A Ga atom (bonded to 4 O at 1.81 to 1.88 Å) in amorphous indium gallium zinc oxide with an atomic ratio of In:Ga:Zn = 2:2:1 (defect-free quenched configuration #2) was studied in HSE06 on r2SCAN geometries (remark: such values missed their lab check; a learned potential made the glass), where its ⁷¹Ga quadrupole coupling C_Q (eQV_zz/h) equals 11.5 MHz. Within DFT (r2SCAN), a Ga atom (bonded to 4 O at 1.81 to 1.90 Å) in amorphous In-Ga-Zn oxide (In:Ga:Zn = 1:1:2) (defect-free, quenched sample 2) (remark: such values missed their lab check; a learned potential made the glass) is found to have a ⁷¹Ga quadrupole coupling C_Q (eQV_zz/h) of -23.2 MHz and an asymmetry parameter η of the electric field gradient tensor of 0.35. A Ga atom (bonded to 5 O; 3.42 Å from the defect) at an O vacancy holding one H (charge -1; as H on metal; the missing O was bonded to 3 Ga; nearest metals Ga at 1.6 Å, Ga at 1.6 Å, Ga at 2.1 Å, Ga at 3.3 Å and Ga at 3.4 Å) in non-crystalline Ga2O3 was studied in LAK on r2SCAN geometries (remark: such values missed their lab check; a learned potential made the glass; metals trap two of the electrons, and in HSE06 such forms are almost never as stable as charge +1), where its ⁷¹Ga quadrupole coupling C_Q (eQV_zz/h) equals 6.0 MHz. A Ga atom (bonded to 4 O at 1.79 to 1.90 Å) in amorphous InGaZnO4 (cooled at 3 K/ps) (defect-free, quenched sample 3) was studied in r2SCAN with semicore states (remark: such values missed their lab check; a learned potential made the glass), where its ⁷¹Ga quadrupole coupling C_Q (eQV_zz/h) equals 14.3 MHz.